When Be_{In} in CdIn₂O₄ in I4₁/amd (1-in-8 replacement) is calculated with r²SCAN, the net spin moment of the cell is 1 μB and the largest spin moment on one atom is 0.352 μB.